Computed values

RPBE//rev-vdW-DF2 predicts that CH3N(C)CHCN(C)CH3* → CH3N(C)CHC* + CH3NC* on Co(0001) (remark: not checked against measurements) has a reaction energy with each species adsorbed separately of -0.32 eV. r²SCAN+rVV10 predicts that the reaction [C5H7O2]* + Ru(chd)(CO)3 → [C5H7O2]Ru(chd)(CO)2* + CO (Ru(chd)(CO)3 = tricarbonyl(1,3-cyclohexadiene)ruthenium) at a full inhibitor layer of acetylacetone (enol) (bound by Hacac → C5H7O2* + ½ H2; 2.5 per nm²), less one molecule per cell, on bare ruthenium(0001) (1.57 nm² of surface per supercell) (remark: not checked against measurements) has a ΔE_rxn (separated reactants → adsorbed products) of -1.26 eV and a reaction energy from the separated reactants to the separated products of 0.64 eV. optB88-vdW//rev-vdW-DF2 predicts that the elementary step CH3C(C)CH3* + O* → CH3C(C)CH2* + OH* on Mo(110) (remark: not checked against measurements) has a reaction energy with each species adsorbed separately of 0.53 eV. HSE06-D3(BJ)//r²SCAN+rVV10 gives the reaction Hf(NMe2)4 → Hf(NMe2)3* + NMe2* (Hf(NMe2)4 = tetrakis(dimethylamido)hafnium) at a full inhibitor layer of aniline (bound by aniline + OH* → C6H6N* + H2O; 2.7 per nm²) on amorphous MoO3 with 4.1 OH/nm² (model of the native oxide on Mo) (1.46 nm² of surface per supercell) (remark: not checked against measurements; one patch of a glass that a learned potential made) a ΔE_rxn (separated reactants → adsorbed products) of -1.53 eV. r²SCAN+rVV10 gives the reaction Mo(C6H6)2 → Mo(C6H6)* + C6H6 on methylated amorphous SiO2 (a model of SiOCH), with 2.8 Si-CH3 and 1.4 OH per nm² (1.45 nm² cell) (remark: not checked against measurements; a structure isn't fully relaxed; one patch of a glass that a learned potential made; the slab may have a lower form) a reaction energy from the separated reactants to the separated products of 2.16 eV. rev-vdW-DF2//r²SCAN+rVV10 gives the reaction SiCl2(g) → SiCl2* (addition to dangling bonds; the Si atom bridges the two sites) at two neighbouring atoms of a step's edge (bare C and bare C) on otherwise H-passivated 4H-SiC(0001) surface with bilayer-high steps (slab model with a 2.62 nm² lateral cell) (remark: not checked against measurements; other bonds change too) a reaction energy ΔE, separated reactants → product of -2.59 eV. rev-vdW-DF2//r²SCAN+rVV10 predicts that the reaction 2 Sb (top layer) → Sb2(g) + a dimer vacancy (desorption of a group V dimer) at the two atoms of one dimer (bare Sb and bare Sb) on clean Si(001)-2×1, strained by −3.0% in its plane (2.22 nm² cell) (remark: not checked against measurements; a structure isn't fully relaxed; its electronic state is in doubt) has an overall reaction energy, products separated of 4.55 eV. r²SCAN+rVV10//rev-vdW-DF2 gives formation of cyclo[C(O)CCHCHCHCHCHCH]* and H* from cyclo[C(O)CHCHCHCHCHCHCH]* on the Cu(111) facet (remark: not checked against measurements) a reaction energy with each species adsorbed separately of 0.82 eV. rev-vdW-DF2 predicts that the elementary step CCHCHCCCHO* + O* → CCHCHCCCO* + OH* on Rh(211) (remark: not checked against measurements) has a reaction energy with each species adsorbed separately of -0.07 eV. r²SCAN+rVV10 predicts that the reaction O-H* + Ru(chd)(CO)3 → O-Ru(CO)3(chd·H)* (Ru(chd)(CO)3 = tricarbonyl(1,3-cyclohexadiene)ruthenium) on β-Si3N4(0001) with surface group densities of 6.0 nm⁻² (OH) and 6.0 nm⁻² (NH) (1.50 nm² of surface per supercell) (remark: not checked against measurements; the slab has a lower form) has a ΔE_rxn (separated reactants → adsorbed products) of -0.11 eV. HSE06-D3(BJ)//r²SCAN+rVV10 gives the reaction O-H* + SiMe3(NMe2) → O-SiMe3* + HNMe2 (SiMe3(NMe2) = (dimethylamino)trimethylsilane) on amorphous Al2O3 with 7.2 OH per nm² (1.11 nm² cell) (remark: not checked against measurements; one patch of a glass that a learned potential made; the slab has a lower form) a reaction energy from the separated reactants to the separated products of -1.12 eV. r²SCAN+rVV10//rev-vdW-DF2 gives the reaction Ir(EtCp)* + H* → Ir* + EtCpH* on Ir(111) (EtCpH: 1-ethylcyclopentadiene) (remark: this method puts whole depositions too far uphill) a reaction energy with each species adsorbed separately of 1.17 eV. RPBE//r²SCAN+rVV10 predicts that the etch step HBr(g) → Br (on 1 Ti) + H (on 1 Si and 1 Ti) (HBr breaking its H-Br bond) on bare C54-TiSi2(001) (periodic surface cell, 1.57 nm² in area) (remark: not checked against measurements; the surface is metastable, as it has a lower form) has a ΔE_rxn (separated reactants → product) of -1.57 eV. optB88-vdW//rev-vdW-DF2 predicts that dissociation of adsorbed CH3CHCHC into CH2CHCHC* and H* on Si-terminated t-WSi2(112) (tetragonal) (remark: not checked against measurements; the surface itself rearranges) has a reaction energy with each species adsorbed separately of -0.23 eV. r²SCAN+rVV10//rev-vdW-DF2 predicts that the transfer of the cyclic ligand from Co(cyclo[C(CHCH3)CHCHCHCH])* to the Si-terminated CoSi2(111) surface, leaving a bare Co adatom (remark: this method puts whole depositions too far uphill) has a reaction energy with each species adsorbed separately of 0.69 eV. r²SCAN+rVV10//rev-vdW-DF2 gives the reaction Si2Cl6* → SiCl2SiCl3* + Cl* on Si-terminated NiSi2(111) (remark: not checked against measurements) a reaction energy with each species adsorbed separately of -1.15 eV.